DFT results

According to r2SCAN, the (10-11) surface of Ca3Cu2Zn2As4 (space group P-3m1) (ending in Ca (out of CaAs) over Cu, As (out of CaAs) and As) has a tensile surface stress averaged over directions of -0.3 N/m.
At the r2SCAN level, the (10-11) Cu$_2$CaS$_2$ surface (space group P-3m1, no. 164) (top layer Cu, then S) shows a tensile surface stress averaged over directions of 0.4 N/m.
According to r2SCAN, the (112) surface of NbGa2Al (space group I-4m2) (ending in NbGa2Al over NbGa2Al) has a tensile surface stress averaged over directions of 2.8 N/m.
At the r2SCAN level, the (110) Re$_3$Gd$_2$B$_6$ surface (space group C2/c, no. 15) (top layer GdB, then ReB) shows a tensile surface stress averaged over directions of 2.2 N/m.
At the r2SCAN level, the (111) AuCu3-type Sn$_3$Y surface (top layer Sn3Y, then Sn3Y) shows a tensile surface stress averaged over directions of 1.5 N/m.
According to r2SCAN, the (001) surface of YPdSi (space group Pmmn) (ending in Pd over Si and Y) has a tensile surface stress averaged over directions of 1.8 N/m.
At the r2SCAN level, the (001) surface of Sr3La2N4 (space group C2/m) (ending in La over N) shows a tensile surface stress averaged over directions of 0.9 N/m.
According to r2SCAN, the (001) CdHg$_2$ surface (space group I4/mmm, no. 139) (top layer Hg, then Cd) has a tensile surface stress averaged over directions of 1.1 N/m.
According to r2SCAN, the (101) Al$_2$BaSi$_2$ surface (space group I4/mmm, no. 139) (top layer Si, then Al) has a tensile surface stress averaged over directions of -0.1 N/m.
At the r2SCAN level, the (10-10) In$_3$Ag$_2$PdLa$_3$ surface (space group P-62m, no. 189) (top layer La, then Ag) shows a tensile surface stress averaged over directions of 0.4 N/m.
At the r2SCAN level, the (103) surface of Sr3W2N6 (space group I4/mmm) (ending in Sr over 2 N) shows a tensile surface stress averaged over directions of 2.2 N/m.
At the r2SCAN level, the (111) surface of Nb6SbTe (space group Pm-3) (ending in half a plane of Sb over 3 Nb) shows a tensile surface stress averaged over directions of 1.4 N/m.
According to r2SCAN, the (111) MgB$_2$C$_2$ surface (space group Cmce, no. 64) (top layer B, then C, B, C and BC) has a tensile surface stress averaged over directions of 0.1 N/m.
At the r2SCAN level, the (100) Ga$_2$CuY$_2$ surface (space group C2/m, no. 12) (top layer Ga (out of YGa), then Y (out of YGa) and Ga) shows a tensile surface stress averaged over directions of 0.4 N/m.
At the r2SCAN level, the (111) GaAu$_3$Ca surface (space group Pa-3, no. 205) (top layer 3 Au, then 3 Ga) shows a tensile surface stress averaged over directions of 0.6 N/m.
According to r2SCAN, the (110) antiperovskite PtMn$_3$N surface (space group Pm-3m, no. 221) (top layer a half-occupied layer of Mn, then MnPtN) has a tensile surface stress averaged over directions of 1.0 N/m.